chalcopyrite zinc germanium phosphide, substitutional Se on the Ge site (SeGe), Se doping level: 25% | r²SCAN | a-axis length 5.483 angstrom | c 10.91 angstrom | average distance from the impurity site to the 4 nearest atoms 2.529 angstrom | volume change per atom 3.049 %
monoclinic V2NiSe6 in C2/m, monoclinic, substitutional Sn on the vanadium site (Sn_V), 1 in every 6 substituted | r2SCAN+D3(BJ) | a-axis length 12.34 angstrom | b lattice parameter 3.320 angstrom | c 10.15 angstrom | average distance from the impurity site to the 7 nearest atoms 2.750 angstrom | volume change per atom 4.296 %
WSe2 in P-6m2, Bi substituting for W (site 1 of 3), 1 in 12 | r2SCAN+rVV10 | a-axis length 3.368 angstrom | c 26.29 angstrom | average distance from the impurity site to the 6 nearest atoms 2.798 angstrom | volume change per atom 3.151 %
YTaN2O in Pmc21 | HSE | a-axis length 7.846 angstrom | b lattice parameter 5.493 angstrom | c 5.677 angstrom | theoretical density 8.521 g/cm3 | ⟨dNN⟩ 2.063 angstrom | minimum atomic pair distance r_min 1.959 angstrom
orthorhombic Zr4Hf2CN5 in Pmmm, orthorhombic, substitutional O on the N site (ON) (site 1 of 3), 1 in every 20 substituted | r²SCAN | a-axis length 3.247 angstrom | b lattice parameter 4.583 angstrom | c 9.748 angstrom | average distance from the impurity site to the 6 nearest atoms 2.380 angstrom | volume change per atom 0.112 %
Ga2Al5SiP2Sb6 in Cm, close pair | r²SCAN | a-axis length 13.74 angstrom | b lattice parameter 16.74 angstrom | c 10.07 angstrom | shortest Si···Si pair distance d_min 3.928 angstrom
trigonal In15VSe16 in P3m1, trigonal | r2SCAN+D3(BJ) | a-axis length 8.020 angstrom | c 16.96 angstrom
tetragonal NiLaGeN in P4/nmm, tetragonal | r²SCAN | a-axis length 3.852 angstrom | c 8.638 angstrom
rhombohedral vanadium sesquioxide, substitutional P on the O site (P_O), 1 in every 24 substituted | r²SCAN (remark: doubtful) | a-axis length 4.993 angstrom | c 14.16 angstrom | average distance from the impurity site to the 4 nearest atoms 2.221 angstrom | volume change per atom 1.727 %
tetragonal ordered CuIn0.5Al0.5S2 in I-42m, tetragonal, substitutional Pb on the Cu site (PbCu), 1 in every 8 substituted | r²SCAN | a-axis length 5.531 angstrom | c 10.87 angstrom | average distance from the impurity site to the 4 nearest atoms 2.756 angstrom | volume change per atom 5.710 %
AgZn3GaS5 in P1, Tl substituting for Zn (site 4 of 6), 1 in 12 | r²SCAN | a-axis length 6.381 angstrom | b lattice parameter 6.732 angstrom | c 10.30 angstrom | average distance from the impurity site to the 4 nearest atoms 2.713 angstrom | volume change per atom 2.484 %
trigonal S (sulfur) in P3221, trigonal | r²SCAN | a-axis length 4.660 angstrom | c 4.393 angstrom